First-principles data

Crystal, Case, Functional, Remark, Mean cation Bader charge in cation plane 1 [e], Mean cation Bader charge in cation plane 2 [e], Mean cation Bader charge in cation plane 3 [e], Mean cation Bader charge in cation plane 4 [e], Mean cation Bader charge in cation plane 5 [e], Mean cation Bader charge in cation plane 6 [e]
a shorted capacitor of wurtzite Al0.67Sc0.33N (0001) between Mo(110) electrodes, "8 cation planes thick, ordered alloy with zigzag chains of the rarer cation, bcc Mo strained to fit the film, single domain, with Ti in place of the metal of the electrode's first plane at its top interface, polarized toward the top interface, planes counted from the interface that the polarization points away from", r²SCAN+rVV10, not checked against measurements; an interface reacted, 2.18, 2.23, 2.23, 2.22, 2.23, 2.22